DFT results

Q: What does HSE06 with spin-orbit coupling give for PbYBiZrO6 (space group P-1)?
A: The spin splitting at the conduction edge in HSE06 is 0.000 meV, the band gap with spin-orbit coupling in HSE06 is 3.13 eV, the spin splitting at the valence edge in HSE06 is 0.000 meV, the linear coefficient of the valence edge's spin splitting in HSE06 is 0.00 eV Å, the linear coefficient of the conduction edge's spin splitting in HSE06 is 0.00 eV Å and the excess of the least direct gap over the band gap with spin-orbit coupling in HSE06 is 0.00 eV.

Q: What does HSE06 with spin-orbit coupling give for Rb2PdTeS (space group Imm2)?
A: The spin splitting at the conduction edge in HSE06 is 121 meV, the band gap with spin-orbit coupling in HSE06 is 1.44 eV, the spin splitting at the valence edge in HSE06 is 181 meV, the excess of the least direct gap over the band gap with spin-orbit coupling in HSE06 is 0.81 eV and the valley splitting of the valence edge in HSE06 is 181 meV.

Q: What does HSE06 with spin-orbit coupling give for CsPbH3 (space group R3m)?
A: The spin splitting at the conduction edge in HSE06 is 719 meV, the linear coefficient of the conduction edge's spin splitting in HSE06 is 2.80 eV Å, the share of Rashba's pattern in the conduction edge's spins in HSE06 is 100 %, the share of the conduction edge's spins on one axis in HSE06 is 50 %, the overall share of the conduction edge's spins on one axis in HSE06 is 50 % and the valley splitting of the valence edge in HSE06 is 0.000 meV.

Q: What does HSE06 with spin-orbit coupling give for LaBi2Te4I (space group P6_3mc)?
A: The spin splitting at the conduction edge in HSE06 is 265 meV, the valley splitting of the valence edge in HSE06 is 0.000 meV and the excess of the least direct gap over the band gap with spin-orbit coupling in HSE06 is 0.00 eV.